According to LAK on r²SCAN geometries, an O atom (bonded to 4 In; 2.74 Å from the defect) at an O vacancy (charge +2; the missing O was bonded to 3 In; nearest metals In at 2.3 Å, In at 2.7 Å, In at 2.8 Å, Zn at 2.9 Å and Zn at 3.0 Å) in amorphous In-Zn oxide (In:Zn = 2:1) (remark: such values missed their lab check; a learned potential made the glass; includes a lasting rearrangement of the glass; the sign means little, as η is near 1) has a ¹⁷O quadrupolar coupling constant C_Q of 1.66 MHz. According to LAK on r²SCAN geometries, an O atom (bonded to 2 In and 1 Ga; to 3 Ga without the defect; 2.49 Å from the defect) at an O vacancy with one H 2.1 Å away (charge -1; as H on metal; the missing O was bonded to 3 Ga; the metals nearest to the vacant site are Ga at 1.7 Å, In at 1.7 Å, Ga at 2.7 Å, Ga at 3.3 Å and Ga at 3.4 Å) in In-Ga-O in the amorphous phase (In:Ga at. ratio 1:1) (remark: such values missed their lab check; a learned potential made the glass; metals trap two of the electrons, and in HSE06 such forms are almost never as stable as charge +1; includes a lasting rearrangement of the glass) has a ¹⁷O quadrupolar coupling constant C_Q of -4.04 MHz. At the HSE06 on r²SCAN geometries level, an O atom (bonded to 2 Ga and 2 Zn at 1.85 to 2.13 Å) in Ga-Zn-O in the amorphous phase (Ga:Zn at. ratio 5:1) (defect-free, quenched sample 6) (remark: such values missed their lab check; a learned potential made the glass) shows a ¹⁷O quadrupolar coupling constant C_Q of 3.78 MHz. At the HSE06 on r²SCAN geometries level, an O atom (bonded to 1 In, 1 Ga and 1 Zn at 1.83 to 2.13 Å) in amorphous In-Ga-Zn oxide (In:Ga:Zn = 10:1:1) (defect-free, quenched sample 7) (remark: such values missed their lab check; a learned potential made the glass; the sign means little, as η is near 1) shows a ¹⁷O quadrupolar coupling constant C_Q of -4.65 MHz.